First-principles data

compound, space group, case, method, remark, (+1/+2) CTL above the VBM [eV], (+1/+2) CTL below the CBM [eV]
In₄AsP₃, No. 215, "Zn interstitial defect (Znᵢ), chemically ordered alloy", r²SCAN+rVV10 with HSE06 band edges, a lower state may be missing, 1.05, 0.09